Computed values

MoZr3N4 (P-6m2) | PBE | mean density of states in a window of roughly ±0.2 eV centred on EF 0.580 states/eV per atom | G_Hill 88.55 GPa | Young's modulus E in the Hill approximation 238.8 GPa | single-crystal elastic constant C11 377.6 GPa | single-crystal elastic constant C12 231.1 GPa | single-crystal elastic constant C13 167.9 GPa